r2SCAN+rVV10 gives SrSnOTe in Pnma, no. 62 an EFG Vzz (O) of 6.50 ×10²¹ V/m², a ηQ(O) of 0.11, a magnitude of CQ(O) of 4.03 MHz, a highest ν_NQR(O) of 1.20 MHz, an EFG Vzz (Te) of -15.8 ×10²¹ V/m² and a ηQ(Te) of 0.28.
DFT (r2SCAN) gives Pd2AgCd3 in P4/mmm an EFG Vzz (Pd) of 3.74 ×10²¹ V/m², a ηQ(Pd) of 0.00, a magnitude of CQ(Pd) of 59.7 MHz, a highest ν_NQR(Pd) of 17.9 MHz, an EFG Vzz (Ag) of 2.36 ×10²¹ V/m² and a ηQ(Ag) of 0.00.
DFT (r2SCAN) gives ScHfNi₂Sb₂ in I4̄2d, no. 122 an EFG Vzz (Sc) of 0.09 ×10²¹ V/m², a ηQ(Sc) of 0.00, a magnitude of CQ(Sc) of 0.452 MHz, a highest ν_NQR(Sc) of 0.097 MHz, an EFG Vzz (Hf) of -0.42 ×10²¹ V/m² and a ηQ(Hf) of 0.00.
DFT (r2SCAN) gives YPdPtZn in R3m, no. 160 an EFG Vzz (Y) of -6.25 ×10²¹ V/m², a ηQ(Y) of 0.00, an EFG Vzz (Pd) of 7.58 ×10²¹ V/m², a ηQ(Pd) of 0.00, a magnitude of CQ(Pd) of 121 MHz and a highest ν_NQR(Pd) of 36.3 MHz.
r2SCAN+rVV10 predicts that Hg₂ReF₆ in P3̄1m, no. 162 has an EFG Vzz (Re) of -25.9 ×10²¹ V/m², a ηQ(Re) of 0.03, a magnitude of CQ(Re) of 1216 MHz, a highest ν_NQR(Re) of 365 MHz, an EFG Vzz (F) of 10.9 ×10²¹ V/m² and a ηQ(F) of 0.02.
r2SCAN+rVV10 predicts that Y₈NiTe₄Se₃ in R3̄m, no. 166 has an EFG Vzz (Ni) of -0.92 ×10²¹ V/m², a ηQ(Ni) of 0.00, a magnitude of CQ(Ni) of 3.59 MHz, a highest ν_NQR(Ni) of 1.80 MHz, an EFG Vzz (Se) of 3.08 ×10²¹ V/m² and a ηQ(Se) of 0.02.
DFT (r2SCAN) gives Nb₃CrMn₈ in Cm, no. 8 an EFG Vzz (Cr) of -0.78 ×10²¹ V/m², a ηQ(Cr) of 0.45, a magnitude of CQ(Cr) of 2.83 MHz and a highest ν_NQR(Cr) of 1.46 MHz.
r2SCAN+rVV10 predicts that Y₂C electride has an EFG Vzz (Y) of -1.41 ×10²¹ V/m², a ηQ(Y) of 0.00, an EFG Vzz (C) of 0.77 ×10²¹ V/m² and a ηQ(C) of 0.00.